{"formula": "low quartz (SiO2)", "case": "N_{O}–Zr_{Si} center, in its lowest form at each charge", "xc": "HSE06 hybrid DFT", "remark": "the pair may not be bound; the supercell may bias an open shell's anisotropy; depends on the cell's size; not checked against measurements", "(+1/0) charge transition level above the VBM at -1.5% hydrostatic volume change [eV]": 1.765, "(+1/0) charge transition level above the VBM at +1.5% hydrostatic volume change [eV]": 1.640, "Fermi level above EV at which the stable charge state changes between +1 and 0, with -2% biaxial strain in the (001) plane [eV]": 1.711, "Fermi level above EV at which the stable charge state changes between +1 and 0, with +2% biaxial strain in the (001) plane [eV]": 1.632, "thermodynamic transition level (+1/0) relative to the valence band maximum, uniaxial stress along [100] giving -1% strain, energetically preferred orientation [eV]": 1.734, "thermodynamic transition level (+1/0) relative to the valence band maximum, uniaxial stress along [100] giving +1% strain, energetically preferred orientation [eV]": 1.724}
{"formula": "cubic Ru", "sg": "No. 225", "case": "in hydrostatic tension", "xc": "r2SCAN meta-GGA", "remark": "run without spin, though a magnetic state lies lower at the highest stress; past the first instability in r2SCAN", "change in volume at 16% average linear strain [%]": 56.1, "change in volume at 18% average linear strain [%]": 64.3}
{"formula": "cubic diamond (C)", "case": "Mg_{C}–H_{i} center, charge 0, spin 1/2, about Cs symmetry, nucleus: C with 4 C at 1.52 to 1.55 Å, 2.27 Å from the atom with the most spin, mean of 4 alike", "xc": "HSE06 hybrid DFT", "¹³C Fermi contact term a [MHz]": 21.6, "anisotropic ¹³C HFC A_aniso (A∥ = A_iso + 2A_aniso) [MHz]": 3.95, "N↑ − N↓ in the atom's Voronoi cell [electrons]": 0.028, "s-orbital spin population in the atom's PAW sphere [electrons]": 0.004, "p contribution to the site's PAW-sphere spin magnetisation [electrons]": 0.019}
{"formula": "cubic SiC", "sg": "No. 216", "case": "in tension along [210], other stresses relaxed", "xc": "r2SCAN meta-GGA", "elastic strain energy per atom under a tensile strain of 15% [meV per atom]": 262.9, "elastic strain energy per atom under a tensile strain of 17.5% [meV per atom]": 343.6, "elastic strain energy per atom under a tensile strain of 20% [meV per atom]": 429.6, "elastic strain energy per atom under a tensile strain of 22.5% [meV per atom]": 518.8, "elastic strain energy per atom under a tensile strain of 25% [meV per atom]": 609.3, "elastic strain energy per atom under a tensile strain of 27.5% [meV per atom]": 699.7}
{"formula": "ZnO", "case": "Br_{i} defect, in the lowest form on its migration path", "xc": "DFT (PBEsol)", "remark": "a rival form or path lies close; not checked against measurements", "lowest principal value of the elastic dipole tensor for q = -1, EF = E_VBM (positive = expansive) [eV]": 19.9, "intermediate principal value of the elastic dipole tensor (positive = expansive) for charge state -1, Fermi level at the VBM [eV]": 20.2, "largest principal value of the elastic dipole tensor in charge state -1 with the Fermi level at the VBM (positive for lattice expansion) [eV]": 23.1}
{"formula": "HfO2(-111) (monoclinic, clean surface)", "case": "O atom (bonded to C, and to Hf of the surface) of intact adsorbed EtCOOH, coverage 0.76 per nm²", "xc": "PBEsol ΔSCF on r²SCAN+rVV10 geometries", "remark": "not checked against measurements; at best metastable, as a reacted form is lower; a bond of the surface opens", "EB(O 1s) minus EB of O bonded to C in gaseous EtCOOH [eV]": -1.60}
{"formula": "rutile TiO2", "case": "Al_{Ti} defect", "xc": "DD-RSH-CAM", "remark": "a charge may not be stable; this method missed its lab check", "charge-state transition level (+/0) referenced to the VBM [eV]": 0.85, "donor ionization energy (+/0) [eV]": 3.27}
{"formula": "wurtzite GaN co-doped with Be (8.33% of cation sites) and Zr (8.33% of cation sites)", "case": "stress-free, one quasi-random Ga40Be4Zr4N48 cell, uniform polarization reversal through the layered hexagonal structure", "xc": "r²SCAN+rVV10", "average volume per cation in the transition-state structure [Å^3]": 22.42, "c/a (TS)": 1.444, "theoretical band gap (at the transition state) [eV]": 1.87}
{"formula": "CuAu-I Ga0.5Al0.5As", "case": "Rh_{Al} defect, an ordered alloy", "xc": "G0W0 from r²SCAN + r²SCAN relaxation energies", "remark": "less sure for a partly filled d or f shell; a charge may not be stable; not converged with the cell's size; not checked against measurements", "charge-state transition level (2+/+) referenced to the VBM [eV]": 0.29}
{"formula": "reaction Hf(N(CH3)2)Cp(NH)* → Hf(HN(CH3)2)CpN* on Hf/N-terminated HfN(100)", "xc": "rev-vdW-DF2", "N-H bond length in the transition state (breaking bond) [angstrom]": 1.26, "N–H distance in the transition state, forming bond [angstrom]": 1.36, "magnitude of the imaginary frequency at the transition state in the rigid-slab approximation [cm⁻¹]": 1227, "Bader charge on the adsorbate in the transition state (net) [e]": -0.66, "zero-point energy correction to the forward activation energy [eV]": -0.13}
{"formula": "InP", "sg": "No. 216", "case": "periodically ordered alloy containing 1 Al_In per 8 In lattice sites, neutral In7AlP8 cell of symmetry F-43m, in tension along [111], other stresses relaxed", "xc": "r2SCAN meta-GGA", "true stress at 15% elongation [GPa]": 12.9, "true stress at 16.3% elongation [GPa]": 13.0, "true stress at 17.5% elongation [GPa]": 13.0, "true stress at 18.8% elongation [GPa]": 12.5, "true stress at 20% elongation [GPa]": 11.9}
{"formula": "amorphous Ta2O5 with a surface OH concentration of 4.7 per nm²", "case": "reaction O-H* + O-Zr(C5H5)(NMe2)2* → (O)2Zr(C5H5)(NMe2)* + HNMe2 (later ligand exchange; following O-H* + ZrCp(NMe2)3 → O-Zr(C5H5)(NMe2)2* + HNMe2; the grafted Zr is bonded to one O of the surface; one surface proton has also moved), 1.27 nm² cell", "xc": "ωB97M-V//r²SCAN+rVV10", "remark": "r2SCAN+rVV10 missed its lab check on barriers; a higher saddle may lie on the way; one patch of a glass that a learned potential made; the forward barrier counts from a state in which a bond has already changed; the saddle covers only a later part of the step; the saddle covers only part of the step; the saddle may be that of another motion; the starting surface has a lower form", "reverse barrier from the adsorbed products [eV]": 0.83}
{"formula": "the aqueous cleavage of the Ge-O bond of Ge(SiH3)3-OH (a cluster model of SiGe) by F⁻", "case": "3 further explicit waters, etchant at 1 mol/L, associative path", "xc": "ωB97M-V/SMD//B3LYP-D4", "remark": "this method missed its lab check", "relative Gibbs energy of the pre-reactive complex (25 °C, separated reactants as zero) [kJ mol⁻¹]": 26.9, "G(first intermediate, adduct) − G(separated reactants) at 25 °C [kJ mol⁻¹]": 33.9, "free energy of intermediate 2 (an adduct) with respect to the isolated reactants at 25 °C [kJ mol⁻¹]": 73.1, "free energy of the product complex with respect to the isolated reactants at 25 °C [kJ mol⁻¹]": 80.2}
{"formula": "bare Cu(100)", "case": "O atom (in C5MoO5; bonded to C; one of 5 alike) of reacted Mo(CO)6 (split into C5MoO5 (on Cu) and CO (on Cu)), coverage 0.99 per nm²", "xc": "PBEsol ΔSCF on r²SCAN+rVV10 geometries", "remark": "its lab check passed, but had no case like this; other products may be lower", "O 1s core-level binding energy (CLBE, Fermi-level reference, aligned to one measured peak) [eV]": 532.15}
{"formula": "alpha-Al2O3", "case": "Ge_{Al}–La_{Al} center, charge +2, spin 1/2, about C1 symmetry, nucleus: O with 3 Al at 1.87 to 1.94 Å, 1 O at 2.09 Å and 1 La at 2.21 Å, 2.09 Å from the atom with the most spin", "xc": "HSE06 hybrid DFT", "¹⁷O hyperfine coupling (Axx + Ayy + Azz)/3 [MHz]": -76.2, "axial component of the ¹⁷O hyperfine tensor, (A∥ − A_iso)/2 [MHz]": -60.9, "eQV_zz/h at the ¹⁷O nucleus [MHz]": -5.29, "asymmetry parameter η": 0.34, "N↑ − N↓ in the atom's Voronoi cell [electrons]": 0.353, "s-orbital spin population in the atom's PAW sphere [electrons]": 0.011}
{"formula": "one adsorbed Ni atom on an Pd(111) substrate", "xc": "DFT (PBEsol)", "d_min(adatom–Pd) at the lowest-energy adsorption site [angstrom]": 2.38, "vertical distance above the outermost atom of the clean surface, at the minimum-energy site [angstrom]": 1.74, "QTAIM (Bader) charge at the minimum-energy site [e]": 0.29, "adatom local spin magnetic moment, magnitude, by Hirshfeld analysis at the energetically most favorable site [μB]": 1.07, "relative energy of the hcp site with respect to the fcc site [eV]": 0.010}